Calculations on the gas-phase reaction Hf(CH3)2Cp2 + Si(OH)(OSiH3)3 → Hf(CH3)2Cp(OH) + Si(OSiH3)3(cyclo[CHCHCHCHCH]) (second reactant: a molecular model of a lone silanol; surface modeled: silica) with PBE0-D3(BJ) on a saddle from the learned potential OrbMol-v2 (remark: not checked against measurements; DFT didn't confirm this saddle) yield an E_el(TS) − ΣE_el(isolated reactants) for the singlet path of 123.6 kJ mol⁻¹.